DFT results

| compound | case | theory | remark | result |
|---|---|---|---|---|
| reaction H2O* → OH* + H* on Ru(0001) precovered with 1.3 DMBD per nm² | 1.59 nm² cell, dmbd: 2,3-dimethylbutadiene | r²SCAN+rVV10//rev-vdW-DF2 | not checked against measurements | reaction energy with each species adsorbed separately -0.50 eV |
| Si(110), with one H on each top Si atom | etch step (*Si)Si(OH)3 + H2O2(g) → *Si(OH) + Si(OH)4(g) (H2O2 breaking the last Si-Si back bond; once the site has reacted with 2 H2O), 1.25 nm² cell | RPBE//r²SCAN+rVV10 | not checked against measurements; may include the relief of strain in an etched pit | ΣE(isolated products) − ΣE(isolated reactants) -7.02 eV; energy of the adsorbed products relative to the separated reactants -7.00 eV; E_des of the gaseous product -0.02 eV |
| RhH(CO)4* → Rh(CO)4* + H* on Rh(111) precovered with 6.0 CO/nm² | 1.01 nm² cell | RPBE//rev-vdW-DF2 | this method puts whole depositions too far uphill; a ligand is bound by another atom than usual; an adsorbed state may be short-lived; it may split as it lands; the layer rearranges into a higher form than its reference, and a lower one may exist | reaction energy with each species adsorbed separately -0.68 eV |
| bare α-Al2O3(0001) | reaction WCl5 → WCl4* + Cl* (dissociative adsorption), 1.37 nm² cell | RPBE//r²SCAN+rVV10 | not checked against measurements | reaction energy ΔEr with respect to the isolated reactants -1.36 eV; reaction energy from the separated reactants to the product, at the best site found -1.70 eV |
| the reaction Al(C2H5)2(EtCp)* → Al(C2H5)2* + (EtCp)* on Al/Ru-terminated RuAl(110) | - | RPBE//rev-vdW-DF2 | this method puts whole depositions too far uphill; an adsorbate's ring lies on the surface, and has nearly left its metal | reaction energy with each species adsorbed separately -0.75 eV |
| elementary step N2* → 2N* on the Pt(111) surface | - | r²SCAN+rVV10//rev-vdW-DF2 | not checked against measurements | reaction energy with each species adsorbed separately 0.38 eV |
| H loss from cyclo[C(CCH3)CHCHCHCH]* to the surface, giving cyclo[C(CCH2)CHCHCHCH]* + H*, on Co/Si-terminated CoSi2(110) | - | rev-vdW-DF2 | not checked against measurements; the surface itself rearranges | reaction energy with each species adsorbed separately 0.59 eV |
| LaF3(0001) | ligand transfer F* + CCl4 → Cl* + CFCl3, which hands Cl to a top La atom (originally bonded to 9 F), 1.33 nm² cell | rev-vdW-DF2//r²SCAN+rVV10 | not checked against measurements; other bonds change too | energy change of reaction, separated reactants to products after desorption -0.27 eV; reaction energy before product desorption, relative to the separated reactants -0.62 eV; E_des(product) 0.35 eV |
| amorphous Si3N4 with 4.3 F and 4.3 NH per nm² | etch step ClF3(g) → ClF2 (on a further N) + F (on the site's own Si), with none of the surface's bonds parted (the first reaction of ClF3 near the Si-N back bond of (*N)SiF3; once the site has reacted with 2 HF), at a site with one Si that starts bonded to F at 1.57, F at 1.58, F at 1.58 and N at 1.67 Å, 1.16 nm² cell | HSE06-D3(BJ)//r²SCAN+rVV10 | not checked against measurements; its edge-sharing tetrahedra may be unusually reactive; one patch of a glass that a learned potential made; one site of one small amorphous model; the product is barely a minimum; the surface is metastable, as it has a lower form | ΔE_rxn from isolated reactants to product -0.84 eV |
| splitting of chemisorbed MoO2I2 into adsorbed MoO2I and an iodine adatom on Si-terminated Mo5Si3(110) | - | RPBE//rev-vdW-DF2 | this method puts whole depositions too far uphill | reaction energy with each species adsorbed separately -0.66 eV |
| non-crystalline Hf2Si2O5N2 | reaction Hf-O + H2 → Hf-H + H-O of one molecule with one Hf-O bond, at one 2.33 Å bond picked as typical, with the attacked Hf bonded to 5 O and 2 N, and the leaving O to 1 Si and 2 Hf at angles of 87° and 108° to the bond | PBE0-D3(BJ) on r²SCAN+rVV10 geometries | the same calculation in r2SCAN+rVV10 missed its lab check on reaction energies; a learned potential made the glass; other bonds change too; the search is unsure in glasses with a metal; the attacked bond doesn't fully break | product-state energy with the free molecule plus empty glass as the zero of energy (negative = more stable) 1.00 eV |
| dissociation of SiBr3I* into SiBr2I* and Br* on the Si-terminated HfSi(210) surface (lattice parameters b < c < a) | - | rev-vdW-DF2 | not checked against measurements; an adsorbate has partly split; a pose with a barely broken bond is lower | reaction energy with each species adsorbed separately -1.02 eV |
| Si2H6* dissociation to SiH3SiH2* + H* on the Ru/Si termination of CsCl-type RuSi(110), Si-precovered at 14.4 nm⁻² | 0.97 nm² cell | RPBE//rev-vdW-DF2 | not checked against measurements; the surface itself rearranges | reaction energy with each species adsorbed separately -0.45 eV |
| MoO2I(a) → MoOI(a) + O(a) on the Mo(110) surface with a preadsorbed oxygen density of 6.2 atoms/nm² | 1.12 nm² cell | optB88-vdW//rev-vdW-DF2 | this method puts whole depositions too far uphill; the layer rearranges into a higher form than its reference, and a lower one may exist | reaction energy with each species adsorbed separately -0.53 eV |
| Ge(111) with one Br on each top Ge atom | etch step (*Ge)2GeBr2 + HF(g) → (*Ge)GeBr2F + *GeH (HF breaking the Ge-Ge back bond; once the site has reacted with 1 Br2), 1.25 nm² cell | r²SCAN+rVV10 | not checked against measurements; an adsorbed atom starts beneath the surface; includes the strain of a crowded layer | reaction energy from the separated reactants to the product, at the best site found -0.60 eV |
| otherwise clean Si(001)-2×1 | reaction CH3* + H* → CH4(g) (recombinative desorption) at facing atoms of two dimer rows (Si-CH3 and Ge-H), 2.36 nm² cell | r²SCAN+rVV10 | not checked against measurements; a bare dimer is flat rather than buckled in some state | reaction energy to the separated products 1.27 eV |
| W–Cl bond scission in WCl* to give W* and Cl* on Si-terminated tetragonal WSi2(112) in the presence of 14.5 preadsorbed O per nm² | 1.24 nm² cell | optB88-vdW//rev-vdW-DF2 | this method puts whole depositions too far uphill; the surface itself rearranges; the layer rearranges into a higher form than its reference, and a lower one may exist; an adsorbed state may be short-lived; the layer has a lower arrangement that the search missed; may include a further rebuilding of the surface | reaction energy with each species adsorbed separately -1.01 eV |
| reaction Ir(C2H4)(Cp)* → Ir(Cp)* + C2H4* on Ir(100) | - | rev-vdW-DF2 | this method puts whole depositions too far uphill; an adsorbate's ring lies on the surface, and has nearly left its metal | reaction energy with each species adsorbed separately -0.28 eV |
| amorphous TiSi2O6 | reaction Ti-O + NH3 → Ti-NH2 + H-O of one molecule with one Ti-O bond, mean over 3 typical bonds | r²SCAN+rVV10 | this method missed its lab check on reaction energies; a learned potential made the glass; the search is unsure in glasses with a metal; at some sites the attacked bond doesn't fully break | product-state energy with the free molecule plus empty glass as the zero of energy (negative = more stable) 0.31 eV |
| SiO2(101) surface in the α-cristobalite phase with a silanol number of 4.9 OH/nm² (single silanols) | etch step (*NH)Si(CH3)3 + HF(g) → *NH2 + SiF(CH3)3(g) (HF breaking the last Si-N back bond), 1.63 nm² cell | HSE06-D3(BJ)//r²SCAN+rVV10 | not checked against measurements | ΣE(isolated products) − ΣE(isolated reactants) -0.55 eV; energy of the adsorbed products relative to the separated reactants -1.11 eV; E_des of the gaseous product 0.56 eV |
| Al(C2H5)I2* → Al(C2H5)I* + I* on the Al-terminated D0₂₃ ZrAl3(110) surface | - | RPBE//rev-vdW-DF2 | this method puts whole depositions too far uphill | reaction energy with each species adsorbed separately -0.38 eV |
| SiH3N(CH3)2* dissociation to SiH2N(CH3)2* and H* on Mo/Si-terminated t-MoSi2(110) | - | optB88-vdW//rev-vdW-DF2 | not checked against measurements | reaction energy with each species adsorbed separately -0.10 eV |
| reaction Si2H6* → 2 SiH3* on Ni/Si-terminated NiSi(111) precovered with 1.3 iPr-amd per nm² | 1.54 nm² cell, iPr-amd: N,N'-diisopropylacetamidinate | RPBE//rev-vdW-DF2 | not checked against measurements; an adsorbed state may be short-lived | reaction energy with each species adsorbed separately -0.79 eV |
| hydroxylated monoclinic HfO2(001), with 7.6 bridging OH per nm² | reaction O-H* + O-SiH2(NEt2)* → (O)2SiH2* + HNEt2 (later ligand exchange; following O-H* + SiH2(NEt2)2 → O-SiH2(NEt2)* + HNEt2; the grafted Si is bonded to one O of the surface), 1.06 nm² cell | rev-vdW-DF2//r²SCAN+rVV10 | not checked against measurements | reaction energy to the separated products 0.14 eV; surface reaction energy before desorption of the gaseous product -0.61 eV; ΔE_des (gaseous product) 0.74 eV |